Simulation summary

1. reaction Zr(CH3)Cp2* → Zr(CH3)(Cp)* + (Cp)* on Al-terminated D023-ZrAl3(110): rev-vdW-DF2 (remark: this method missed its lab check; the barrier may be far too high, as the path may not begin at the reactant's lowest pose) activation barrier from the adsorbed reactant 0.82 eV
2. reaction Si3H8* → SiH3SiH2* + SiH3* on Si-terminated CoSi2(111) precovered with 3.4 acac per nm², 1.49 nm² cell, acac: acetylacetonate: r²SCAN+rVV10//rev-vdW-DF2 (remark: the same calculation in rev-vdW-DF2 missed its lab check on clean surfaces' barriers; the layer has a lower arrangement that the search missed; the barrier may be too low, as DFT didn't follow the whole path) activation barrier from the adsorbed reactant 1.02 eV, energy of the transition state relative to the gas-phase reactant 0.68 eV